DFT results

GaN(11-20) (P63mc) with an InGa3N4(010) (Cm) [wurtzite (11-20)] overlayer by r²SCAN+rVV10 → W_sep 4.22 J/m^2, shortest nearest-neighbour distance across the interface 1.91 Å, interfacial dipole -0.28 eV
Fm-3m PtSn2(111) on Fm-3m K2SnCl6(111) by r²SCAN+rVV10 (remark: this method failed a lab check: work of separation) → W_sep 0.23 J/m^2
Ru2Si(010) (Pnma) with a Ti5Si3(10-10) (P63/mcm) overlayer by r²SCAN+rVV10 → W_sep 5.01 J/m^2, shortest nearest-neighbour distance across the interface 2.33 Å, contact potential difference -1.18 eV
P-3m1 Co2AlSi2(01-11) on P4/mmm BaNb7O9(001) by r²SCAN+rVV10 → W_sep 1.31 J/m^2, shortest nearest-neighbour distance across the interface 1.88 Å, contact potential difference 1.80 eV
Fm-3m SrO(100) on F-43m ScNiSb(110) by r²SCAN+rVV10 → W_sep 0.94 J/m^2, shortest nearest-neighbour distance across the interface 2.02 Å, interfacial dipole -2.63 eV
Ni(111)–Sr-terminated SrZrO3(101) interface by r²SCAN+rVV10 (remark: this method failed a lab check: a work of adhesion's change between two substrates) → W_sep 1.37 J/m^2, metal–substrate work of adhesion W_a (not exceeding 2σ_metal) 1.37 J/m^2, contact angle 116 °
CuAlO2(01-12) (R-3m) with a Cu3Al(100) (Pmmn) overlayer by r²SCAN+rVV10 (remark: this method failed a lab check: work of separation) → W_sep 0.97 J/m^2
FePt(101) (P4/mmm) with a ZrMo2(111) (Fd-3m) overlayer by r²SCAN+rVV10 → W_sep 4.68 J/m^2, shortest nearest-neighbour distance across the interface 2.70 Å, contact potential difference -0.11 eV
ZrSi2(021) (Cmcm) with an AuSn(10-10) (P63/mmc) overlayer by r²SCAN+rVV10 → W_sep 1.60 J/m^2, shortest nearest-neighbour distance across the interface 2.40 Å, contact potential difference -0.55 eV
Rh(111)–LaAlO3(10−14) interface by r²SCAN+rVV10 (remark: this method failed a lab check: a work of adhesion's change between two substrates) → W_sep 1.44 J/m^2, metal–substrate work of adhesion W_a (not exceeding 2σ_metal) 1.44 J/m^2, contact angle 117 °
V3B2(100) (P4/mbm) with a Ru2Si(100) (Pnma) overlayer by r²SCAN+rVV10 → W_sep 6.64 J/m^2, shortest nearest-neighbour distance across the interface 2.07 Å, contact potential difference 0.86 eV
Pmmn Ag3Sn(001) on Pmn21 AgCu2PS4(110) by r²SCAN+rVV10 (remark: this method failed a lab check: work of separation) → W_sep 0.62 J/m^2
RbLaS2(10-14) (R-3m) with a Mo(100) (Im-3m) overlayer by r²SCAN+rVV10 (remark: this method failed a lab check: work of separation) → W_sep 1.50 J/m^2
ZnO(10-10) (P63mc) with a 4H SiC(11-20) overlayer by r²SCAN+rVV10 → W_sep 2.65 J/m^2, shortest nearest-neighbour distance across the interface 1.68 Å, interfacial dipole 1.08 eV
Ba2SnO4(001) (I4/mmm) with a Hf(0001) (P63/mmc) overlayer by r²SCAN+rVV10 (remark: this method failed a lab check: work of separation) → W_sep 1.11 J/m^2
AgAuF4(112) (I4/mcm) with a La2O3(0001) (P-3m1) overlayer by r²SCAN+rVV10 → W_sep 0.91 J/m^2, shortest nearest-neighbour distance across the interface 2.17 Å, interfacial dipole -1.28 eV
RbGeI3(110) (Pm-3m) with a Sn(100) (I41/amd) overlayer by r²SCAN+rVV10 (remark: this method failed a lab check: work of separation) → W_sep 0.29 J/m^2
Co(111) (Fm-3m) with a Cu2SnTe3(101) (Imm2) overlayer by r²SCAN+rVV10 → W_sep 1.88 J/m^2, shortest nearest-neighbour distance across the interface 2.46 Å, contact potential difference -0.78 eV
Pm-3m ScF3(100) on Fd-3m Co3O4(100) by r²SCAN+rVV10 → W_sep 1.79 J/m^2, shortest nearest-neighbour distance across the interface 1.87 Å, interfacial dipole 2.03 eV
Zn2SnO4(101) (Imma) [spinel (111)] with a Ba3Nb2O8(0001) (R-3m) overlayer by r²SCAN+rVV10 → W_sep 1.80 J/m^2, shortest nearest-neighbour distance across the interface 1.91 Å, interfacial dipole -2.18 eV
BaBiO3(111) (C2/m) with a RuO2(100) (P42/mnm) overlayer by r²SCAN+rVV10 (remark: this method failed a lab check: work of separation) → W_sep 1.53 J/m^2
HfH2(101) (I4/mmm) with a LaCd(100) (Pm-3m) overlayer by r²SCAN+rVV10 → W_sep 1.76 J/m^2, shortest nearest-neighbour distance across the interface 2.44 Å, contact potential difference -1.04 eV
Fe3Al2Si4(021) (Cmcm) with a MgAg(100) (Pm-3m) overlayer by r²SCAN+rVV10 → W_sep 2.29 J/m^2, shortest nearest-neighbour distance across the interface 2.50 Å, contact potential difference -0.15 eV
LaVO4(011) (P21/c) with a ZnCN2(110) (I-42d) overlayer by r²SCAN+rVV10 → W_sep 0.57 J/m^2, shortest nearest-neighbour distance across the interface 1.98 Å, interfacial dipole 0.31 eV